formula & symmetry & system & theory & remark & result \\
\hline
intermetallic TaTiVMo$_5$ & I4mm & - & PET-OMat-S (machine-learned potential) & - & lowest optical phonon at the zone centre (negative if imaginary) 126.1 cm⁻¹ \\
calcium palladium germanide CaPd$_3$Ge & Imma & - & r2SCAN meta-GGA & - & energy of formation -0.6 eV per atom \\
intermetallic Ta$_4$VFe$_5$ & P4/mmm & - & MACE-MPA-0 (machine-learned potential) & - & volume 14 Å³ per atom \\
tungsten molybdenum vanadium carbide WMo$_3$VC$_5$ & Amm2 & - & CHGNet 0.3.0 (machine-learned potential) & - & volume 10 Å³ per atom \\
intermetallic Co$_2$PtAl$_4$ & R$\bar{3}$m & - & DFT (PBEsol) & - & bulk modulus 163 GPa \\
copper cobalt selenide CuCoSe$_2$ & P$\bar{4}$m2 & in the unit cell of MnCoSe$_2$ & DFT-LDA & - & density of states within about 0.2 eV of the Fermi level 1.095 states/eV per atom; mean Fermi velocity 2.385 10⁵ m/s; spin polarisation near the Fermi level -36.15 %; largest spin moment on one atom 1.629 μB \\
Mg$_2$V$_2$O$_7$ (magnesium pyrovanadate) & C2/m & - & DFT (PBEsol) & - & hole mass (harmonic mean over directions) 1.972 m_e; shear modulus (Hill average) 44.29 GPa; Young's modulus (Hill average) 117.6 GPa; Poisson's ratio (Hill average) 0.327; longitudinal speed of sound in a polycrystal 7.238 km/s \\
intermetallic Ti$_2$MnAu$_9$ & P4/mmm & - & DFT (PBEsol) & without LO-TO splitting & top optical phonon 195 cm⁻¹ \\
GePtSiTi & P4mm & - & DFT (PBEsol) & - & bulk modulus 158 GPa \\
intermetallic Co$_3$Pt$_5$ & Cmmm & ferromagnetic order & DFT (PBEsol) & - & density of states within about 0.4 eV of the Fermi level 1.220 states/eV per atom; spin polarisation near the Fermi level -45.59 %; largest spin moment on one atom 1.903 μB \\
NbS$_5$Te$_3$W$_3$ & P3m1 & - & DFT-LDA & - & density of states within about 0.4 eV of the Fermi level 0.285 states/eV per atom \\
GaInPSb & P$\bar{4}$m2 & - & DFT (PBEsol) & - & bulk modulus 58 GPa \\